DFT results

A Cl atom (in Cl3H3HfO4Ta; bonded to Hf; accepting an H bond from O; one of 3 alike) of the adsorbed product of the step Ta-O-H* + HfCl4 → Ta-O-HfCl3* + HCl (earlier: TaCl5 binds at O-H and loses Cl as HCl, then H2O replaces the grafted group's Cl with OH, releasing HCl (four times)) on α-cristobalite SiO2(101) with 4.9 single silanols per nm² (coverage 0.61 per nm²) was studied in r2SCAN on r2SCAN+rVV10 geometries (remark: the product may have lower forms), where its ground-state QTAIM charge of Cl equals -0.66 e, its Bader atomic charge q(Cl) in the core-hole final state, hole charge counted equals 0.07 e, its adsorbate's uptake of Bader electrons in response to core ionisation (overstates the charge transfer) equals 0.09 and its max–min spread in initial-state Cl 2p3/2 chemical shifts among like atoms equals 0.17 eV.